First-principles data

Cr5N4NbTa2 in P4mm, No. 99, point defect Vac_N^0 (next to 5 Cr and 1 Ta), 48 atoms per supercell by DFT-r2SCAN (remark: doubtful) => electronic density of states near the Fermi level (within about 0.4 eV) 0.331 states/eV per atom, spin polarisation of the electronic states near the Fermi level -10.36 %, total spin moment m_s of the cell 7.477 Bohr magnetons, max. atomic spin moment m_s 2.833 Bohr magnetons
CdI2-type palladium ditelluride, point defect Cu_Pd, substituted fraction x = 1/9 by HISS => electronic density of states near the Fermi level (within about 0.4 eV) 0.361 states/eV per atom
C8MoNb2Ta5 in C2/m, No. 12 by MVS => electronic density of states near the Fermi level (within about 0.4 eV) 0.312 states/eV per atom
AsCaCu in I41md, No. 109 by HSE03 => electronic density of states near the Fermi level (within about 0.4 eV) 0.166 states/eV per atom
GeMn2S4 in I41/amd, No. 141, point defect Br_S, substituted fraction x = 1/16 by DFT-r2SCAN => electronic density of states near the Fermi level (within about 0.4 eV) 0.303 states/eV per atom, spin polarisation of the electronic states near the Fermi level 64.39 %, total spin moment m_s of the cell 33.11 Bohr magnetons, max. atomic spin moment m_s 4.067 Bohr magnetons
AuV5 in Cmmm, No. 65 by TM => electronic density of states near the Fermi level (within about 0.4 eV) 1.017 states/eV per atom
Cu3SbSe4 in I-42m, No. 121, point defect Hg_Cu (site 2 of 2), substituted fraction x = 1/12 by DFT-r2SCAN => electronic density of states near the Fermi level (within about 0.4 eV) 0.344 states/eV per atom
Cu2LuO4 in I41/a, No. 88, point defect Vac_Cu^0, 28 atoms per supercell by DFT-r2SCAN => electronic density of states near the Fermi level (within about 0.4 eV) 0.172 states/eV per atom, spin polarisation of the electronic states near the Fermi level 24.80 %, total spin moment m_s of the cell 0.999 Bohr magnetons, max. atomic spin moment m_s 0.517 Bohr magnetons
Cu2Sb2SnSr in P-3m1, No. 164, point defect Ge_Sb, substituted fraction x = 1/8 by DFT-PBEsol => electronic density of states near the Fermi level (within about 0.4 eV) 0.266 states/eV per atom
Au3Ba2SnZn4 in C222, No. 21 by DFT-r2SCAN => electronic density of states near the Fermi level (within about 0.4 eV) 0.469 states/eV per atom
Cu16Rh4Ta3Ti in P-43m, No. 215 by DFT-r2SCAN => electronic density of states near the Fermi level (within about 0.4 eV) 0.454 states/eV per atom, mixing energy relative to TaRhCu4 and TiRhCu4 in the F-43m structure -3.957 meV per atom
Pt4Cu2Al9 in P3m1, In substituting for Al (site 6 of 9), 1 in 27 by DFT-PBEsol => electronic density of states near the Fermi level (within about 0.4 eV) 0.202 states/eV per atom
TiMo3STe7 in Pm by rVV10 => electronic density of states near the Fermi level (within about 0.4 eV) 0.535 states/eV per atom
TaRhP in P31m by TM (remark: doubtful: the average over energy may be far from the value at the Fermi level itself, and can even change the other way) => electronic density of states near the Fermi level (within about 0.4 eV) 0.524 states/eV per atom
Ag3BaTe3 in R-3, No. 148, point defect Vac_Ba^0, 28 atoms per supercell by vdW-DF2 => electronic density of states near the Fermi level (within about 0.4 eV) 0.756 states/eV per atom
GaIrV6 in Pm-3, No. 200 by rMS-RPBEl => electronic density of states near the Fermi level (within about 0.4 eV) 0.916 states/eV per atom
PdRh5Se8 in I-4m2, No. 119, point defect Se_Rh^0 (6-fold site), 28 atoms per supercell by DFT-PBEsol => electronic density of states near the Fermi level (within about 0.4 eV) 0.491 states/eV per atom
Nb2Mo4IrAl in Pm, neutral Nb vacancy (site 1 of 2), 32-atom cell by DFT (LDA) => electronic density of states near the Fermi level (within about 0.4 eV) 0.938 states/eV per atom
Ga5InN5Sb in P3m1, No. 156, point defect C_N (site 3 of 5), substituted fraction x = 1/15 by DFT (LDA) => electronic density of states near the Fermi level (within about 0.4 eV) 0.175 states/eV per atom
MgPt2W in P4/mmm, No. 123 by MS0 => electronic density of states near the Fermi level (within about 0.4 eV) 0.483 states/eV per atom
RuO2 in Pa-3, Rh substituting for Ru, 1 in 8 by r2SCAN+D3(BJ)-ATM => electronic density of states near the Fermi level (within about 0.4 eV) 0.461 states/eV per atom
Al4HfIr5 in P4/mmm, No. 123 by DFT-r2SCAN (remark: doubtful) => electronic density of states near the Fermi level (within about 0.4 eV) 0.176 states/eV per atom
Fe6Mn3Ni2Pd in P4mm, No. 99 by BEEF-vdW => electronic density of states near the Fermi level (within about 0.4 eV) 1.080 states/eV per atom, spin polarisation of the electronic states near the Fermi level -30.26 %, max. atomic spin moment m_s 3.364 Bohr magnetons
Ir4Sn7Zn in Immm, No. 71, dopants on nearby sites by DFT-PBEsol => electronic density of states near the Fermi level (within about 0.4 eV) 0.519 states/eV per atom